DFT results

r²SCAN+U gives FeO8PtSr4 (space group Cmmm, No. 65) an elastic tensor component C11 of 202 GPa, an elastic tensor component C12 of 67.7 GPa, an elastic tensor component C13 of 78.6 GPa, an elastic tensor component C22 of 226 GPa, an elastic tensor component C23 of 69.2 GPa and an elastic tensor component C33 of 202 GPa.

DFT-r2SCAN gives Hf3NbRu4 (space group Pmmm) an elastic tensor component C44 of 119 GPa, an elastic tensor component C55 of 84.4 GPa and an elastic tensor component C66 of 83.6 GPa.

DFT-r2SCAN predicts that CaCuGaSr (space group Amm2, No. 38) has an elastic tensor component C44 of 25.3 GPa, an elastic tensor component C55 of 12.5 GPa and an elastic tensor component C66 of 12.7 GPa.

r²SCAN+rVV10 predicts that Bi5Sr8Te (space group I-4, No. 82) has an elastic tensor component C16 of -1.8 GPa.

DFT-r2SCAN gives SnTi6W (space group Amm2, No. 38) an elastic tensor component C11 of 179 GPa, an elastic tensor component C12 of 126 GPa, an elastic tensor component C13 of 70.3 GPa, an elastic tensor component C22 of 168 GPa, an elastic tensor component C23 of 94.9 GPa and an elastic tensor component C33 of 213 GPa.

DFT-r2SCAN gives GeSi7O16 (space group P3121) an elastic tensor component C11 of 81.7 GPa, an elastic tensor component C12 of 14.5 GPa, an elastic tensor component C13 of 16.4 GPa, an elastic tensor component C33 of 109 GPa, an elastic tensor component C44 of 56.3 GPa and an elastic tensor component C14 of 15.1 GPa.

DFT-r2SCAN predicts that Au5CaY4 (space group P4/mmm, No. 123) has an elastic tensor component C11 of 125 GPa, an elastic tensor component C12 of 61.5 GPa, an elastic tensor component C13 of 61.1 GPa, an elastic tensor component C33 of 124 GPa, an elastic tensor component C44 of 29.5 GPa and an elastic tensor component C66 of 32.8 GPa.

r²SCAN+rVV10 predicts that VTe3 (space group P21/m) has an elastic tensor component C44 of 17.9 GPa, an elastic tensor component C55 of 9.5 GPa, an elastic tensor component C66 of 6.0 GPa, an elastic tensor component C15 of -3.0 GPa, an elastic tensor component C25 of -2.6 GPa and an elastic tensor component C35 of -0.1 GPa.